Relaxed structures from a DFT study of interstitial F at the As core of the Lomer edge dislocation in GaAs (F-43m)

They can include metastable forms and reference structures, such as a clean host or a free molecule. Learned potentials proposed many of the starting structures, and made any amorphous part.

The defect in the dipole's cell (As280FGa280, charge +1), relaxed in r2SCAN:
561
Lattice="19.9079 -20.1493 -2.0116 19.9108 20.1493 1.9971 0 0 16.0337" pbc="T T T"
Ga 19.96 -17.993 -0.004
As 22.056 -16.561 -0.014
As 18.112 -16.467 -0.021
Ga 24.441 -12.289 -0.015
Ga 20.457 -12.242 -0.015
Ga 16.556 -12.139 -0.009
Ga 12.636 -11.973 -0.007
As 26.515 -10.892 -0.013
As 22.467 -10.809 -0.014
As 10.617 -10.666 -0.005
As 14.644 -10.671 -0.01
As 18.541 -10.749 -0.012
Ga 8.618 -6.671 0
Ga 12.603 -6.671 -0.009
Ga 16.512 -6.562 -0.01
Ga 20.383 -6.476 -0.011
Ga 24.387 -6.474 -0.013
Ga 28.466 -6.4 -0.024
Ga 32.568 -6.385 -0.015
As 10.613 -5.365 -0.004
As 6.711 -5.224 -0.001
As 14.513 -5.223 -0.007
As 18.368 -5.035 -0.008
As 22.328 -5.026 -0.008
As 26.358 -4.984 -0.013
As 34.685 -4.981 -0.011
As 30.501 -4.891 -0.019
Ga 9.391 -1.244 -0.006
Ga 11.825 -1.246 -0.001
Ga 5.54 -0.823 -0.002
Ga 15.679 -0.824 -0.005
Ga 1.522 -0.738 0.001
Ga 19.7 -0.741 -0.006
Ga 23.739 -0.698 -0.006
Ga 37.296 -0.692 -0.007
Ga 27.812 -0.624 -0.013
Ga 33.241 -0.61 -0.019
As 32.776 -2.121 1.888
As 19.561 -19.391 1.994
Ga 18.319 -15.073 1.993
Ga 22.27 -15.139 1.991
As 20.349 -13.655 1.991
As 24.357 -13.74 1.99
As 16.481 -13.513 1.994
Ga 18.546 -9.359 1.993
Ga 22.47 -9.366 1.992
Ga 26.506 -9.402 1.991
Ga 10.614 -9.325 2
Ga 14.639 -9.328 1.994
As 8.602 -8.012 2.004
As 12.628 -8.012 1.996
As 16.589 -7.929 1.994
As 20.483 -7.898 1.994
As 24.473 -7.93 1.993
As 28.507 -7.889 1.989
Ga 10.606 -4.034 2
Ga 6.827 -3.863 2.005
Ga 14.389 -3.863 1.996
Ga 18.168 -3.625 1.996
Ga 22.138 -3.594 1.996
Ga 26.214 -3.522 1.988
Ga 34.831 -3.522 1.996
Ga 30.49 -3.384 1.989
As 8.781 -2.52 1.996
As 12.438 -2.521 2.005
As 5.104 -2.214 2.002
As 16.116 -2.213 2
As 20.053 -2.145 1.998
As 24.058 -2.114 1.998
As 36.972 -2.093 2.009
As 28.206 -2.047 1.964
Ga 8.189 1.904 1.997
Ga 13.039 1.903 2.003
Ga 4.061 2.099 2
Ga 17.176 2.094 2.001
Ga 21.196 2.146 2.001
Ga 25.137 2.2 2.02
Ga 28.794 2.699 1.992
Ga 32.298 2.669 1.983
As 10.617 3.099 2.001
As 6.248 3.461 1.997
As 14.989 3.455 2.005
As 19.098 3.579 2.003
As 23.075 3.639 2.001
As 26.768 3.943 1.992
As 34.313 3.937 1.985
As 30.553 4.27 1.995
Ga 8.604 7.713 1.999
Ga 12.631 7.712 2
Ga 16.702 7.858 2.002
Ga 20.692 7.896 2.002
Ga 24.588 8.011 1.999
Ga 28.511 8.173 1.996
As 10.617 9.234 2
As 14.627 9.257 2.001
As 18.68 9.331 2.002
As 22.601 9.397 2
As 26.503 9.474 1.999
Ga 24.623 13.587 2
Ga 16.75 13.677 1.998
Ga 20.749 13.677 2.001
As 18.805 15.129 2.003
As 22.767 15.113 1.998
Ga 35.996 2.233 2.064
Ga 19.961 -17.992 3.992
As 22.056 -16.56 3.996
As 18.112 -16.467 4.007
Ga 24.442 -12.287 3.996
Ga 20.457 -12.241 3.998
Ga 16.556 -12.139 3.997
Ga 12.636 -11.973 4.001
As 26.516 -10.891 3.997
As 22.467 -10.809 3.997
As 10.617 -10.666 4.004
As 14.644 -10.671 3.999
As 18.541 -10.749 3.998
Ga 8.618 -6.671 4.008
Ga 12.603 -6.671 3.999
Ga 16.512 -6.562 3.998
Ga 20.384 -6.476 3.998
Ga 24.393 -6.467 3.998
Ga 28.474 -6.395 3.997
Ga 32.557 -6.391 3.997
As 10.613 -5.365 4.004
As 6.711 -5.224 4.007
As 14.513 -5.223 4.002
As 18.368 -5.035 4
As 22.328 -5.026 3.999
As 26.363 -4.975 3.998
As 34.673 -4.981 3.996
As 30.508 -4.887 3.997
F 30.536 -1.621 3.998
Ga 9.393 -1.245 4.003
Ga 11.827 -1.247 4.007
Ga 32.328 -1.011 3.996
Ga 5.546 -0.822 4.005
Ga 15.679 -0.823 4.003
Ga 1.534 -0.731 4.006
Ga 19.7 -0.74 4.002
Ga 23.754 -0.683 4
Ga 27.958 -0.662 3.998
Ga 37.261 -0.607 3.993
As 7.746 0.521 4
As 13.483 0.518 4.009
As 3.678 0.698 4.004
As 17.559 0.692 4.005
As 21.594 0.747 4.003
As 25.662 0.808 4.001
As 35.389 0.892 3.992
As 29.288 1.387 3.997
As 31.783 1.35 3.996
Ga 10.618 4.63 4.005
Ga 6.412 4.907 4.002
Ga 14.824 4.902 4.007
Ga 18.879 5.003 4.006
Ga 22.848 5.052 4.004
Ga 26.681 5.309 4
Ga 34.375 5.304 3.994
Ga 30.537 5.575 3.997
As 8.587 6.207 4.004
As 12.65 6.206 4.006
As 16.79 6.402 4.008
As 20.811 6.473 4.007
As 24.665 6.636 4.003
As 28.525 6.837 3.999
As 32.541 6.846 3.995
Ga 10.615 10.741 4.003
Ga 14.634 10.75 4.004
Ga 18.672 10.779 4.006
Ga 22.593 10.79 4.005
Ga 26.502 10.82 4.003
As 16.667 12.217 4.005
As 20.655 12.25 4.004
As 24.551 12.218 4.003
As 12.626 12.263 4.002
Ga 22.96 16.526 4.002
Ga 18.982 16.57 4.008
As 21.078 18.008 4.003
Ga 35.996 2.233 5.92
As 19.541 -19.396 5.995
Ga 18.312 -15.076 6.009
Ga 22.267 -15.141 6.001
As 20.345 -13.658 6.006
As 24.354 -13.741 6
As 16.483 -13.508 6.005
Ga 18.546 -9.359 6.002
Ga 22.47 -9.366 6.002
Ga 26.506 -9.402 6.003
Ga 10.614 -9.325 6.008
Ga 14.638 -9.327 6.002
As 8.602 -8.012 6.012
As 12.628 -8.012 6.004
As 16.589 -7.929 6.003
As 20.483 -7.898 6.003
As 24.473 -7.93 6.002
As 28.507 -7.889 6.005
Ga 10.606 -4.034 6.008
Ga 6.827 -3.863 6.013
Ga 14.389 -3.863 6.004
Ga 18.168 -3.624 6.004
Ga 22.138 -3.594 6.002
Ga 26.214 -3.521 6.008
Ga 34.831 -3.522 5.997
Ga 30.49 -3.384 6.005
As 8.781 -2.52 6.004
As 12.437 -2.521 6.014
As 5.104 -2.214 6.008
As 16.116 -2.213 6.008
As 20.053 -2.145 6.006
As 24.058 -2.114 6.002
As 36.972 -2.093 5.978
As 28.206 -2.047 6.033
Ga 8.189 1.904 6.006
Ga 13.039 1.903 6.012
Ga 4.062 2.099 6.008
Ga 17.176 2.094 6.009
Ga 21.196 2.146 6.005
Ga 25.137 2.2 5.983
Ga 28.794 2.699 6.003
Ga 32.298 2.669 6.01
As 10.617 3.099 6.009
As 6.249 3.462 6.005
As 14.989 3.455 6.013
As 19.098 3.579 6.011
As 23.075 3.639 6.008
As 26.768 3.943 6.007
As 34.313 3.937 6.003
As 30.553 4.27 5.999
Ga 8.605 7.714 6.009
Ga 12.631 7.714 6.01
Ga 16.701 7.859 6.011
Ga 20.692 7.896 6.01
Ga 24.588 8.011 6.007
Ga 28.511 8.173 6.002
As 10.617 9.236 6.009
As 14.626 9.258 6.01
As 18.68 9.331 6.011
As 22.601 9.397 6.009
As 26.503 9.474 6.006
Ga 24.622 13.587 6.008
Ga 16.745 13.682 6.008
Ga 20.749 13.676 6.008
As 18.805 15.127 6.006
As 22.767 15.113 6.006
As 32.776 -2.122 6.104
Ga 19.941 -18.003 8.002
As 22.039 -16.566 8.002
As 18.069 -16.503 8.003
Ga 24.439 -12.289 8.005
Ga 20.455 -12.243 8.009
Ga 16.554 -12.135 8.007
Ga 12.635 -11.972 8.011
As 26.514 -10.893 8.007
As 22.465 -10.81 8.007
As 10.616 -10.666 8.013
As 14.642 -10.669 8.008
As 18.541 -10.749 8.007
Ga 8.618 -6.67 8.017
Ga 12.603 -6.671 8.008
Ga 16.512 -6.56 8.006
Ga 20.383 -6.475 8.007
Ga 24.388 -6.472 8.008
Ga 28.467 -6.4 8.019
Ga 32.568 -6.385 8.009
As 10.613 -5.365 8.013
As 6.711 -5.224 8.016
As 14.512 -5.223 8.01
As 18.368 -5.034 8.008
As 22.328 -5.025 8.007
As 26.359 -4.984 8.009
As 34.685 -4.981 8.004
As 30.501 -4.891 8.013
Ga 9.391 -1.244 8.011
Ga 11.825 -1.246 8.015
Ga 5.54 -0.823 8.013
Ga 15.679 -0.824 8.012
Ga 1.522 -0.738 8.011
Ga 19.7 -0.741 8.01
Ga 23.739 -0.698 8.007
Ga 37.296 -0.692 7.993
Ga 27.812 -0.624 8.011
Ga 33.242 -0.61 8.01
As 7.741 0.52 8.008
As 13.483 0.518 8.018
As 3.667 0.695 8.01
As 17.559 0.692 8.014
As 21.593 0.747 8.01
As 25.625 0.828 8.006
As 35.432 0.854 7.964
As 29.279 1.345 8
As 31.769 1.344 8.009
Ga 10.617 4.63 8.014
Ga 6.41 4.906 8.011
Ga 14.824 4.902 8.016
Ga 18.879 5.003 8.014
Ga 22.849 5.052 8.011
Ga 26.678 5.311 8.009
Ga 34.38 5.311 7.998
Ga 30.537 5.577 7.998
As 8.585 6.207 8.013
As 12.65 6.206 8.014
As 16.79 6.402 8.016
As 20.811 6.473 8.015
As 24.663 6.638 8.013
As 28.523 6.838 8.005
As 32.541 6.847 8.005
Ga 10.615 10.741 8.015
Ga 14.634 10.75 8.015
Ga 18.672 10.779 8.014
Ga 22.593 10.79 8.013
Ga 26.502 10.82 8.011
As 16.667 12.217 8.013
As 20.655 12.25 8.012
As 24.551 12.218 8.011
As 12.626 12.263 8.016
Ga 22.96 16.526 8.01
Ga 18.982 16.57 8.004
As 21.078 18.007 8.004
As 19.541 -19.398 10.011
Ga 18.292 -15.096 10.009
Ga 22.258 -15.146 10.008
As 20.33 -13.671 10.008
As 24.347 -13.746 10.006
As 16.478 -13.511 10.011
Ga 18.545 -9.356 10.01
Ga 22.469 -9.366 10.01
Ga 26.503 -9.406 10.014
Ga 10.613 -9.325 10.017
Ga 14.638 -9.325 10.011
As 8.602 -8.011 10.021
As 12.627 -8.011 10.013
As 16.589 -7.927 10.012
As 20.483 -7.897 10.011
As 24.473 -7.932 10.011
As 28.507 -7.895 10.017
Ga 10.606 -4.034 10.017
Ga 6.828 -3.863 10.022
Ga 14.39 -3.862 10.012
Ga 18.171 -3.624 10.012
Ga 22.144 -3.596 10.011
Ga 26.232 -3.525 10.01
Ga 34.822 -3.524 10.007
Ga 30.526 -3.381 10.001
As 8.781 -2.52 10.013
As 12.438 -2.52 10.023
As 5.104 -2.214 10.017
As 16.118 -2.213 10.016
As 20.058 -2.145 10.014
As 24.068 -2.115 10.012
As 36.978 -2.111 10.003
As 28.228 -2.024 10.013
As 32.827 -2.022 10.009
Ga 8.183 1.903 10.014
Ga 13.038 1.902 10.02
Ga 4.049 2.096 10.016
Ga 17.176 2.093 10.017
Ga 21.195 2.144 10.015
Ga 25.133 2.206 10.013
Ga 35.917 2.203 9.989
Ga 28.795 2.681 10.005
Ga 32.262 2.685 10.01
As 10.614 3.098 10.017
As 6.24 3.459 10.013
As 14.988 3.454 10.021
As 19.098 3.579 10.019
As 23.071 3.64 10.017
As 26.772 3.938 10.012
As 34.284 3.941 10.005
As 30.526 4.283 10.008
Ga 8.603 7.712 10.018
Ga 12.631 7.712 10.018
Ga 16.701 7.858 10.02
Ga 20.692 7.896 10.018
Ga 24.587 8.012 10.017
Ga 28.511 8.173 10.009
As 10.617 9.234 10.018
As 14.627 9.257 10.018
As 18.68 9.33 10.018
As 22.601 9.397 10.018
As 26.503 9.475 10.014
Ga 24.623 13.586 10.016
Ga 16.75 13.677 10.019
Ga 20.749 13.677 10.014
As 18.805 15.13 10.009
As 22.768 15.113 10.013
Ga 19.941 -18.003 12.019
As 22.039 -16.566 12.012
As 18.069 -16.503 12.016
Ga 24.437 -12.293 12.011
Ga 20.453 -12.245 12.008
Ga 16.554 -12.135 12.014
Ga 12.635 -11.972 12.017
As 26.512 -10.899 12.013
As 22.463 -10.812 12.01
As 10.616 -10.666 12.02
As 14.642 -10.67 12.014
As 18.54 -10.749 12.013
Ga 8.618 -6.67 12.026
Ga 12.604 -6.671 12.017
Ga 16.513 -6.56 12.015
Ga 20.385 -6.476 12.015
Ga 24.391 -6.471 12.014
Ga 28.473 -6.388 12.014
Ga 32.578 -6.387 12.014
As 10.613 -5.365 12.022
As 6.712 -5.223 12.024
As 14.513 -5.222 12.019
As 18.369 -5.034 12.017
As 22.33 -5.025 12.016
As 26.365 -4.978 12.015
As 34.685 -4.979 12.013
As 30.526 -4.862 12.014
Ga 9.391 -1.244 12.02
Ga 11.825 -1.246 12.024
Ga 5.539 -0.824 12.022
Ga 15.68 -0.824 12.02
Ga 1.523 -0.741 12.023
Ga 19.701 -0.742 12.019
Ga 23.74 -0.699 12.017
Ga 37.306 -0.696 12.01
Ga 27.829 -0.625 12.016
Ga 33.231 -0.625 12.012
As 7.739 0.52 12.017
As 13.483 0.518 12.026
As 3.665 0.694 12.02
As 17.56 0.691 12.022
As 21.594 0.747 12.02
As 25.63 0.822 12.018
As 35.421 0.83 12.009
As 29.284 1.349 12.014
As 31.772 1.347 12.013
Ga 10.616 4.628 12.021
Ga 6.405 4.903 12.019
Ga 14.823 4.901 12.024
Ga 18.879 5.002 12.023
Ga 22.848 5.053 12.021
Ga 26.681 5.308 12.017
Ga 34.376 5.308 12.011
Ga 30.528 5.579 12.014
As 8.583 6.204 12.02
As 12.649 6.204 12.022
As 16.791 6.4 12.024
As 20.81 6.473 12.023
As 24.665 6.635 12.02
As 28.518 6.843 12.016
As 32.537 6.844 12.011
Ga 10.617 10.738 12.023
Ga 14.636 10.748 12.023
Ga 18.674 10.777 12.023
Ga 22.592 10.792 12.021
Ga 26.503 10.819 12.02
As 16.67 12.214 12.022
As 24.552 12.217 12.02
As 12.629 12.263 12.023
As 20.655 12.251 12.019
Ga 22.961 16.525 12.018
Ga 18.992 16.557 12.016
As 21.078 18.006 12.014
As 19.541 -19.396 14.026
Ga 18.312 -15.076 14.01
Ga 22.266 -15.142 14.016
As 20.344 -13.659 14.011
As 24.353 -13.744 14.015
As 16.482 -13.508 14.017
Ga 18.545 -9.359 14.018
Ga 22.468 -9.368 14.014
Ga 26.503 -9.407 14.013
Ga 10.614 -9.325 14.025
Ga 14.638 -9.327 14.019
As 8.602 -8.012 14.029
As 12.628 -8.012 14.021
As 16.589 -7.929 14.019
As 20.482 -7.898 14.018
As 24.472 -7.933 14.016
As 28.507 -7.895 14.011
Ga 10.607 -4.034 14.025
Ga 6.828 -3.863 14.03
Ga 14.39 -3.862 14.021
Ga 18.171 -3.624 14.021
Ga 22.144 -3.596 14.021
Ga 26.232 -3.525 14.021
Ga 34.822 -3.524 14.019
Ga 30.526 -3.381 14.027
As 8.781 -2.52 14.021
As 12.438 -2.52 14.031
As 5.104 -2.214 14.026
As 16.118 -2.213 14.025
As 20.058 -2.145 14.023
As 24.068 -2.116 14.022
As 36.978 -2.11 14.018
As 28.228 -2.024 14.018
As 32.827 -2.022 14.017
Ga 8.182 1.903 14.023
Ga 13.038 1.902 14.028
Ga 4.049 2.096 14.026
Ga 17.176 2.093 14.026
Ga 21.195 2.144 14.025
Ga 25.133 2.206 14.024
Ga 35.918 2.203 14.029
Ga 28.795 2.681 14.023
Ga 32.262 2.686 14.017
As 10.614 3.097 14.025
As 6.239 3.459 14.022
As 14.988 3.454 14.03
As 19.098 3.578 14.028
As 23.071 3.64 14.025
As 26.772 3.938 14.021
As 34.284 3.941 14.017
As 30.526 4.283 14.02
Ga 8.603 7.71 14.024
Ga 12.632 7.71 14.026
Ga 16.702 7.856 14.028
Ga 20.693 7.895 14.027
Ga 24.587 8.013 14.023
Ga 28.511 8.173 14.023
As 10.617 9.231 14.025
As 14.627 9.255 14.026
As 18.681 9.329 14.027
As 22.6 9.398 14.025
As 26.503 9.475 14.025
Ga 24.623 13.587 14.025
Ga 16.752 13.677 14.025
Ga 20.752 13.674 14.025
As 18.808 15.126 14.023
As 22.768 15.113 14.022
As 7.741 0.52 16.026
As 13.483 0.518 16.035
As 3.667 0.695 16.03
As 17.559 0.692 16.031
As 21.593 0.747 16.029
As 25.625 0.827 16.031
As 29.279 1.345 16.028
As 31.769 1.344 16.018
Ga 10.617 4.628 16.029
Ga 6.409 4.905 16.026
Ga 14.824 4.901 16.033
Ga 18.879 5.002 16.032
Ga 22.85 5.052 16.032
Ga 26.678 5.311 16.024
Ga 34.38 5.311 16.024
Ga 30.537 5.577 16.029
As 8.585 6.205 16.029
As 12.65 6.204 16.031
As 16.791 6.401 16.033
As 20.811 6.473 16.032
As 24.663 6.638 16.027
As 28.523 6.838 16.027
As 32.541 6.847 16.018
Ga 10.617 10.738 16.028
Ga 14.636 10.748 16.029
Ga 18.674 10.777 16.031
Ga 22.593 10.791 16.03
Ga 26.502 10.82 16.029
As 16.67 12.214 16.029
As 24.551 12.218 16.029
As 12.628 12.263 16.028
As 20.655 12.251 16.03
Ga 22.961 16.525 16.028
Ga 18.992 16.557 16.03
As 21.078 18.006 16.026
As 35.432 0.854 16.055
